{"compound": "Mg₃Zn₈Sn", "space_group": "P3m1, No. 156", "system": "neutral Hᵢ defect, 36-atom supercell", "method": "vdW-DF2", "density of states within about 0.4 eV of the Fermi level [states/eV per atom]": 0.293}
{"compound": "BaCu₂O₂", "space_group": "I4₁/amd, No. 141", "system": "Y_Ba defect, sublattice concentration 1/6", "method": "DFT-r2SCAN", "lattice constant a [Å]": 5.743, "lattice constant c [Å]": 9.683, "mean distance from the doped site to its 6 nearest neighbours [Å]": 2.331, "change in volume per atom [%]": -3.047}
{"compound": "MnFeAs", "space_group": "F-43m, No. 216", "system": "Mo_Mn defect, sublattice concentration 1/8", "method": "DFT-r2SCAN", "remark": "doubtful", "density of states within about 0.4 eV of the Fermi level [states/eV per atom]": 0.558, "spin polarisation near the Fermi level [%]": 87.60, "net spin moment of the cell [μB]": 15, "largest spin moment on one atom [μB]": 3.541}
{"compound": "ScBiSe", "space_group": "P4/nmm", "method": "PET-OMAD-S (machine-learned potential)", "volume [Å³/atom]": 24.5}
{"compound": "L21 TiCu₂Al", "method": "DFT (LDA)", "remark": "doubtful: it includes the strain energy of another functional's geometry", "formation energy [eV/atom]": -0.33}
{"compound": "Cs2NaFeCl6 double perovskite", "space_group": "Fm-3m", "system": "(110) surface, 14.5 Å film", "method": "HISS", "ionization potential [eV]": 8.07}
{"compound": "La₂Rh₄ZnGe₃", "space_group": "C222, No. 21", "method": "rev-vdW-DF2", "density of states within about 0.4 eV of the Fermi level [states/eV per atom]": 0.615}
{"compound": "CaCu₃S₃", "space_group": "R-3, No. 148", "method": "DFT (LDA)", "density of states within about 0.4 eV of the Fermi level [states/eV per atom]": 0.586}